Compound	Symmetry	Case	Method	Remark	Isotropic ¹⁷O HFCC [MHz]	Electron–nuclear dipolar coupling constant T for ¹⁷O (A∥ = A_iso + 2T) [MHz]	¹⁷O quadrupole coupling constant [MHz]	Spin-up minus spin-down electron count in the atom's Voronoi cell [electrons]
o-hafnia	Pca21	magnesium-for-hafnium substitution complexed with a titanium-for-hafnium substitution, charge -1, spin 1/2, about C1 symmetry, nucleus: O with 1 Mg at 2.08 Å and 2 Hf at 2.24 to 2.25 Å, with the most spin	PBEsol on HSE06 geometries	this charge is never the stable one; the electron may be partly the host's own	-26.5	-90.7	-9.51	0.613